Simulation summary

chalcopyrite ZnGeAs2 [I-42d], under +3% of biaxial strain in the (001) plane
functional: vdW-DF-cx
remark: doubtful: the k-points may have missed a band edge, or a crossing of bands
calculated E_gap (HOMO-LUMO): 0.069 eV

CoNi2Si6 [Immm], (001) surface, 17.0 Å film
functional: PBEsol
workfunction: 4.85 eV

WSSe [#8], sheet, 2-layer stack
functional: PBE
remark: doubtful
IP: 5.06 eV

MgCd2Zn2Te5 [Cm]
functional: LDA
calculated width of the largest electronic gap close to E_F: 0.654 eV
calculated E_gap (HOMO-LUMO): 0.654 eV